Calculated properties

According to hybrid DFT (HSE06), ZrV$_2$O$_4$ in Imma has an average volume per atom of 10.5 A^3/atom.